* the reaction SiH3N(C(CH3)(NCH3))(CH3)* → SiH2N(C(CH3)(NCH3))(CH3)* + H* on Ru(10-15): rev-vdW-DF2 (remark: it probably has a faster way to split) Si-H distance in the transition state (breaking bond) 2.26 Å, magnitude of the transition state's imaginary frequency (rigid slab) 311 cm-1, net Bader charge on the adsorbate in the transition state -0.40 e
* amorphous Ga-Zn oxide (Ga:Zn = 1:1), O atom (bonded to 2 Ga and 1 Zn at 1.84 to 2.00 Å), defect-free, quenched sample 1: HSE06 on r2SCAN geometries (remark: such values missed their lab check; a learned potential made the glass) quadrupole coupling C_Q of ¹⁷O 5.92 MHz
* low-density a-InGaZnO₄ (ρ = 5.24 g/cm³), In atom (with a share of the trapped electrons; neighbours O at 2.08, 2.20, 2.25 and 2.32 Å; nearest metal In at 2.74 Å; 4.47 Å from the defect) at interstitial H (charge -1; as a hydroxyl; nearest metals Zn at 2.5 Å, In at 2.7 Å, In at 2.7 Å, Zn at 3.1 Å and In at 3.3 Å): HSE06 on r2SCAN geometries (remark: such values missed their lab check, which had only other elements; a learned potential made the glass; it may ionize in a larger cell; metals trap two of the electrons, and in HSE06 such forms are almost never as stable as charge +1; includes a lasting rearrangement of the glass) quadrupole coupling C_Q of ¹¹⁵In -386 MHz, field-gradient asymmetry η 0.61
* alpha-trisilicon tetranitride, Si-site Zn, substitutional on Wyckoff letter c (multiplicity 6), nitrogen coordination number 4, mean neighbour distance 1.73 Å: DD-RSH-CAM zero phonon line (electron capture at charge -1) 4.98 eV, relaxation energy (electron capture at charge -1) 0.94 eV, mean phonon energy (electron capture at charge -1) 93 meV, lower bound on the Huang Rhys factor (electron capture at charge -1) 10.2, classical barrier to nonradiative capture (electron capture at charge -1) 4.32 eV, emission peak if radiative (electron capture at charge -1) 4.04 eV
* A-lanthanum(III) oxide, La-site Zn, net magnetization 3 μB (q = +2), 2 μB (q = +1): DD-r2SCAN (remark: the same atoms are lower as another defect; the spin is unsure; from an extrapolated curve; such values missed their lab check) relaxation energy (charge +2, from the geometry of charge +1) 1.04 eV, Huang Rhys factor (charge +2, from the geometry of charge +1) 38
* 1,3-CHD/Ir(111), 1.03 nm² cell, chd: 1,3-cyclohexadiene: rev-vdW-DF2 (remark: at best metastable in rev-vdW-DF2; a forced packing, past saturation) work function (3.9 per nm²) 3.68 eV, mean Bader charge per adsorbate (3.9 per nm²) -0.23 e
* gas-phase dissociation AsH(OMe)⁻ → As(OMe) + H⁻: ωB97M-V//ωB97X-D3(BJ) (remark: not checked against measurements) dissociation energy at 0 K 3.10 eV
* gas-phase dissociative electron attachment e⁻ + Ni(NMe2)2 → Ni(NMe2) + NMe2⁻: ωB97M-V//ωB97X-D3(BJ) (remark: not checked against measurements; a ground state's spin is unsure) thermochemical threshold energy at 0 K 2.33 eV
* gas-phase dissociation ScCl2(OiPr)⁺ → ScCl(OiPr) + Cl⁺: ωB97M-V//ωB97X-D3(BJ) (remark: not checked against measurements) dissociation energy at 0 K 8.53 eV
* wurtzite aluminium nitride [P6₃mc], Al-on-N antisite defect, charge -1, spin 1/2, about Cs symmetry, nucleus: Al with 3 N at 1.91 to 1.92 Å and 1 Al at 2.27 Å, 2.27 Å from the atom with the most spin: r2SCAN on HSE06 geometries quadrupole coupling eQVzz/h of ²⁷Al -2.82 MHz, net spin on the atom (in its Voronoi cell) -0.003 electrons
* (101̄0) slab in vacuum with 6 cation layers cleaved from bulk wurtzite GaN (space group P6_3mc), clean surface: r2SCAN+rVV10 (remark: not checked against measurements) effective coordination number in cation layer 1 (counted from the surface, mean of both faces) 3.4, effective coordination number in cation layer 2 (counted from the surface, mean of both faces) 4.0, effective coordination number in cation layer 3 (counted from the surface, mean of both faces) 4.0
* wurtzite Al0.83Sc0.17N with Gd on 12.5% of the cation sites, stress-free, one quasi-random Al34Sc8Gd6N48 cell, single domain: DFT (LDA) (remark: the same calculation in r2SCAN+rVV10 missed its lab check) piezoelectric constant d33 20.1 pm/V, piezoelectric constant d31 -7.8 pm/V, piezoelectric constant d15 -3.9 pm/V, piezoelectric constant d33,f of a clamped film (along c) 10.87 pm/V